CrGe2SeS2 (Immm) by PET-OMat-S (machine-learned potential) (remark: doubtful: the cell and its end members may not have kept one structure) → energy relative to the composition-weighted average of CrGe2Se3 and CrGe2S3 in their Immm forms 8.054 meV atom⁻¹
CrGe2Se2S (Immm) by DFT (LDA) (remark: doubtful: the cell and its end members may not have kept one structure) → energy relative to the composition-weighted average of CrGe2Se3 and CrGe2S3 in their Immm forms 17.21 meV atom⁻¹